Simulation summary

Calculations on the Ge_Si–Se_Si pair in Si (charge +1, spin 1/2, about C3v symmetry, nucleus: Se with 3 Si at 2.49 to 2.51 Å and 1 Ge at 2.66 Å, part of the defect, 2.66 Å from the atom with the most spin) with HSE06 (remark: probably depends on the cell's size; the isotropic part lacks core polarization; in a test radical the isotropic part was over 25% off the all-electron value) yield a smallest-magnitude principal Se-77 HFCC of 1731 MHz, a principal value of A(⁷⁷Se) of intermediate magnitude of 1740 MHz and a ⁷⁷Se A-tensor principal component of greatest magnitude of 1740 MHz.